Simulation summary

crystal; symmetry; method; formation energy from the elements [eV per atom]; experiment
CsBaYWO6; F-43m, no. 216; r²SCAN; -2.92; -
Zn(OH)2; P2_12_12_1, no. 19; r²SCAN; -1.28; formation enthalpy -153.66 kcal/mol (rhombic, 298 K)
Hf4SnGe3Te4; P-42m; r²SCAN; -0.69; -
In2Se3; Cmc2_1, no. 36; optB86b-vdW; -0.49; In2Se3 (phase not stated): formation enthalpy -0.711 eV/atom (298 K)
LiCuGe2Te3; Cm, no. 8; HSEsol; -0.27; -
GeSbTe3; P-31m, no. 162; HSE; -0.11; -
Rb6NaYZr2As6; Ibam; r²SCAN; -0.88; -
orpiment (As2S3); -; r2SCAN+rVV10; -0.17; formation enthalpy -22.156 kcal/mol (orpiment, 298 K)
CrB4O6N; P63/m; r2SCAN+U; -2.26; -
WAl2C2O; R3m, no. 160; r²SCAN; -0.53; -
RbBaYWO6; F-43m, no. 216; r²SCAN; -2.98; -
ScAsSe; P4/nmm, no. 129; GGA-PBEsol; -1.30; -
Ca12Al8Sb15As; Pm, no. 6; r²SCAN; -0.87; -
linzhiite (FeSi2); -; r²SCAN; -0.21; formation enthalpy -77.8 kJ/mol (tetragonal)
In8AsO8; Fm-3m; GGA-PBEsol; -1.14; -
C7H10BN3; Cc, no. 9; r2SCAN+D4; 0.02; -